Computed values

| formula | case | functional | quadrupole coupling eQVzz/h of ⁶⁹Ga [MHz] | field-gradient asymmetry η | net spin on the atom (in its Voronoi cell) [electrons] | net s spin on the atom (in its PAW sphere) [electrons] | net p spin on the atom (in its PAW sphere) [electrons] |
|---|---|---|---|---|---|---|---|
| gallium mononitride | substitutional Be on the Ga site adjacent to substitutional Be on the Ga site, charge -1, spin 1/2, about Cs symmetry, nucleus: Ga with 4 N at 1.93 to 1.98 Å, 2.88 Å from the atom with the most spin | DFT-HSE06 | -11.5 | 0.71 | -0.002 | -0.001 | -0.003 |